Within HSE06, Ru$_{\mathrm{i}}$ in monoclinic HfO$_{2}$ (space group P2$_{1}$/c, monoclinic) (N↑ − N↓ equivalent to 0 μB at q = 0 and 1 μB at q = -1, higher-lying local minimum at q = 0) (remark: a lower electronic state was found; one charge is never the lowest (negative U); such energies were too low in their lab check) is found to have an E$_{abs}$ for electron photoemission to the conduction band from q = -1 (vertical) of 2.84 eV. Within HSE06, Cr$_{\mathrm{In}}$ in bixbyite In$_{2}$O$_{3}$ (space group Ia-3, cubic) (In site with O coordination number 6 and average bond distance 2.19 Å, supercell moment 1 μB for charge +2, 2 μB for charge +1) (remark: the host also self-traps holes; such energies were too low in their lab check) is found to have an E$_{abs}$ for hole photoemission to the valence band from q = +2 (vertical) of 1.87 eV.